DFT results

Crystal, Symmetry, System, Functional, Remark, Result
intermetallic BaAgZn₂(112̄0), No. 166, 9.0-Å-thick slab, DFT-HSE06, -, work function 2.85 eV
MgCd2Cl6, C2/m, -, rVV10, -, hole mass (harmonic mean over directions) 1.696 m_e; shear modulus (Hill average) 11.29 GPa; Young's modulus (Hill average) 29.38 GPa; Poisson's ratio (Hill average) 0.301
chromium disulfide (CrS₂), No. 160, "2D form, 2 layers thick", LAK, -, hole mass (harmonic mean over directions) 2.260 m_e
intermetallic Mg₄In₅Ga(001), No. 2, 13.5-Å-thick slab, DFT-PBEsol, -, surface energy 0.67 J/m²
intermetallic Hf₂NbPd₉, No. 123, "neutral Hf vacancy defect (VHf), 24-atom host supercell, chemical potentials taken from the elemental phases", r²SCAN+SOC, -, formation energy 2.43 eV
rock-salt scandium monosulphide, -, "S-site B (BS), on 1 of 16 sublattice sites", DFT-r2SCAN, -, lattice constant a 5.200 Å; mean distance from the doped site to its 6 nearest neighbours 2.397 Å; change in volume per atom -0.551 %
BeGeAs2, I-42d, "(110) surface, 11.4 Å film", DFT-HSE06, -, electron affinity 4.55 eV
zirconium tin selenide ZrSnSe₄, No. 31, -, optB88-vdW, -, density of states within about 0.4 eV of the Fermi level 0.363 states/eV per atom
ZnCd₃S₂Se₂, No. 35, "Se-site As (AsSe), on 1 of 8 sublattice sites", DFT-PBEsol, -, substitution energy 2.10 eV
magnesium titanium oxide Mg₆TiO₈, No. 225, "Mg-site Ga (GaMg), dopant: Ga, 16.7%", SCAN+rVV10, "doubtful: the run may have ended in a false, metastable or unconverged electronic or spin state", net spin moment of the cell 0.000 μB; largest spin moment on one atom 0.001 μB
Sr2Au, I4/mcm, "Cu substituting for Au, 1 in 8", DFT (LDA), -, density of states within about 0.4 eV of the Fermi level 0.777 states/eV per atom
intermetallic Zr₂MnRh(110), No. 123, 4.5-Å-thick slab, DFT-PBEsol, "doubtful: a missing or small moment may come from starting with too little spin, or none", work function 3.63 eV
strontium ruthenium zinc phosphide SrRuZnP, No. 129, "neutral Zn vacancy defect (VZn), calculated in a cell of 32 atoms", DFT-r2SCAN, -, mean outward shift of the defect site's first shell of neighbours 0.242 Å; largest shift of a host atom 0.242 Å
hR24-tungsten triboride(101̄0), -, 6.0-Å-thick slab, r²SCAN+SOC, -, density of states within about 0.2 eV of the Fermi level 0.341 states/eV per atom
intermetallic NbVNi, No. 38, -, DFT-HSE06, -, density of states within about 0.4 eV of the Fermi level 0.723 states/eV per atom
intermetallic ErCuAl(101̄0), No. 189, 6.0-Å-thick slab, DFT-PBEsol, -, work function 2.83 eV
tin selenide Sn₃Se₄, No. 12, -, MACE-MPA-0 (machine-learned potential), -, lowest optical phonon at the zone centre (negative if imaginary) 44.87 cm⁻¹
HgZn4Te5, I-4m2, -, DFT-PBEsol, without LO-TO splitting, highest zone-center phonon 194 cm⁻¹
SrMnIrP2, I-4m2, -, vdW-DF-C09, -, theoretical band gap 0.00 eV
intermetallic YTiCu₂Pd₄, No. 25, -, DFT-r2SCAN, -, density of states within about 0.4 eV of the Fermi level 0.529 states/eV per atom; energy of mixing from YTiPd6 and YTiCu6 in the Pmm2 structure -39.24 meV/atom
SrSn2Te3, Immm, -, r²SCAN+SOC, doubtful, electron effective mass 0.13 electron masses
SnHgCu₂STe₃, No. 8, -, DFT-r2SCAN, -, volume 27.9 Å³ per atom
SrMnTeO6, P312, "neutral O interstitial, 27-atom cell, from the pure elements", DFT-r2SCAN, -, formation energy 1.81 eV
intermetallic Co₃PdNi₆(010), No. 11, 5.2-Å-thick slab, HISS, doubtful, work function 4.12 eV